Calculated properties

The (11-20) surface of InGaAlSb3 (P3m1) (6.6 Å film) was studied in PBEsol (remark: doubtful), where its WF equals 4.7 eV.
AsPTa(001) (P2/m, #10) (4.0 Å thick film) was studied in PBE, where its WF equals 4.3 eV.